Computed values

Task: estimate the r²SCAN result for an O atom (bonded to 1 In and 2 Ga; 2.98 Å from the defect) at an O vacancy (charge +2; the missing O was bonded to 1 In and 3 Ga; nearest metals In at 2.0 Å, Ga at 2.3 Å, Ga at 2.5 Å, Ga at 2.6 Å and Ga at 2.9 Å) in amorphous In-Ga-O with In:Ga = 1:1 (remark: such values missed their lab check; a learned potential made the glass).
Answer: ¹⁷O quadrupolar coupling constant C_Q 5.42 MHz and asymmetry parameter of the nuclear quadrupole interaction 0.31

Q: What does PBEsol + non-self-consistent spin-orbit coupling on rescaled r²SCAN geometries give for a free-standing 1.34 nm thick (110) film of Mo [Im-3m] (6 atomic layers, 300 K, current along [001]) (remark: not checked against measurements)?
A: The ballistic Landauer conductance per width is 24.3 G₀/nm, the ballistic Landauer conductance per cross-sectional area G/A is 1.42 ×10¹⁵ S/m², the ballistic G/A as a fraction of the bulk value is 1.09 and the σ/σ_bulk in the constant relaxation time approximation with τ = τ_bulk is 0.928.

Task: estimate the RPBE//rev-vdW-DF2 result for C5H4Et adsorbed on Ru(10-15) (slab area 1.35 × 10⁻¹⁴ cm² per cell) (remark: not checked against measurements; a forced packing, past saturation).
Answer: ΔE_f per adsorbate at 3.7 nm^-2 vs. CH4(g) and H2(g), mean 8.04 eV and ΔE_f per adsorbate at 4.4 nm^-2 vs. CH4(g) and H2(g), mean 8.68 eV

Task: estimate the r²SCAN result for a Nb dopant on a Si site (NbSi) in β-silicon nitride (lowest formation energy configuration for each q) (remark: the supercell may bias an open shell's anisotropy; not checked against measurements).
Answer: dΔE_f/dε for (001) in-plane biaxial strain (positive in tension), q = -1, ε_F = 0 at the VBM -242 meV/%, lowest slope of formation energy vs. tensile strain among defect orientations, uniaxial stress along [100], charge -1, Fermi level at the valence band maximum -165 meV/% and max ∂E_form/∂ε for [100] uniaxial stress, tension positive, maximum taken over orientations, charge state q = -1, ε_F = VBM -20 meV/%

Q: What does r²SCAN give for a Zn atom (bonded to 4 O; 2.91 Å from the defect) at interstitial H (charge -1; as a hydroxyl; nearest metals Zn at 2.6 Å, In at 2.7 Å, In at 2.8 Å, Zn at 2.9 Å and Zn at 2.9 Å) in amorphous In-Zn oxide (In:Zn = 1:3) (remark: not checked against measurements; a learned potential made the glass; it may ionize in a larger cell; metals trap two of the electrons, and in HSE06 such forms are almost never as stable as charge +1; without the cell's charged background, about 0.2 eV higher per unit of positive charge; with the core hole its sign may differ)?
A: The Zn 1s binding energy shift in the initial-state approximation, relative to the Zn mean in the pristine film is -0.25 eV and the initial-state Zn 1s core-level binding energy shift relative to the same atom in the defect-free structure is -0.26 eV.

Q: What does ωB97M-V/C-PCM//B3LYP-D4 give for the aqueous cleavage of the Si-Sn bond of Si(OH)3-SnH3 (a cluster model of SiGeSn) by water (3 further explicit waters, in pure water, associative path) (remark: this method missed its lab check)?
A: The Gibbs free energy of activation ΔG‡ at 25 °C for the greatest climb from the reactants or any previously reached minimum is 61.3 kJ/mol and the log10 of the per-bond transition state theory rate in s⁻¹ at 25 °C in pure H2O is 2.1.

Q: What does rev-vdW-DF2 give for Co(tmeda)Cl adsorbed on Co/Si-terminated CoSi(100) (tmeda: tetramethylethylenediamine)?
A: The shortest adsorbate-to-substrate Co–Si bond distance is 2.16 angstrom, the shortest cobalt-cobalt bond from adsorbate to surface is 2.49 angstrom, the shortest adsorbate-to-substrate N–Co bond distance is 2.22 angstrom, the shortest adsorbate-to-substrate Cl–Co bond distance is 2.24 angstrom, the longest C–N bond in the adsorbed species is 1.49 angstrom and the C–C bond distance in the adsorbate is 1.53 angstrom.

Task: estimate the HSE result for interstitial B in C [Fd-3m] (in its lowest form at each charge) (remark: a doubtful state).
Answer: Fermi level above E_V at which the stable charge state changes between +1 and 0, for a hydrostatic volume change of -1.5% 1.243 eV, Fermi level above E_V at which the stable charge state changes between +1 and 0, for a hydrostatic volume change of +1.5% 1.203 eV, thermodynamic transition level +1/0 above the valence band edge for -2% biaxial strain on (001), in the most stable defect orientation 1.100 eV, thermodynamic transition level +1/0 above the valence band edge for +2% biaxial strain on (001), in the most stable defect orientation 0.844 eV, CTL (+1/0) from the valence band edge at -1% strain, [110] uniaxial loading, most favourable orientation 1.210 eV and CTL (+1/0) from the valence band edge at +1% strain, [110] uniaxial loading, most favourable orientation 1.017 eV